C28H24HgN2O2S2 in P-1 / r2SCAN+rVV10 / electron mass (at 19° from the normal to the ab plane) 14 m_e / electron mass (at 21° from a) 21 m_e / electron mass (at 7° from b) 42 m_e